First-principles data

At the revPBE level, Cs₂PbGeI₆ (space group Pmc2₁, no. 26) (remark: doubtful: it includes the strain energy of another functional's geometry) shows a ΔE_f of -0.9 eV/atom.
At the PET-OMat-S (machine-learned potential) level, the AlSb(110) surface (6.5 Å film) shows an E_surf of 0.6 J m-2.
At the DFT-PBE level, the fergusonite YTaO₄(010) surface (space group C2/c, no. 15) (5.5 Å film) shows an E_surf of 1.3 J m-2.
According to MACE-MPA-0 (machine-learned potential), the CoCu₂(112̄0) surface (space group P3̄m1, no. 164) (3.7 Å film) has an E_surf of 1.9 J m-2.